First-principles data

Task: estimate the r²SCAN+U result for diiron nickel tetraoxide [I212121].
Answer: theoretical smallest direct band-gap energy Eg,dir 2.11 eV